Simulation summary

At the r2SCAN meta-GGA level, a neutral vacancy on the As sublattice (site 1 of 2) in tin arsenide (Sn₄As₃) (#166) (supercell of 28 atoms) shows a mean outward NN displacement Δr around the defect of -0.098 Å and a maximum atomic displacement in the host lattice of 0.168 Å.